Calculated properties

compound, space group, theory, remark, conduction-band effective mass [m₀]
RbMgInCl6, P312, r²SCAN+rVV10, -, 0.77
YAl2GaN4, Pm, r²SCAN+SOC, -, 0.27
calcium metatantalate, P4/mmm, PBEsol, doubtful, 0.40
MgCdZn5Se7, R3m, PBEsol, -, 0.10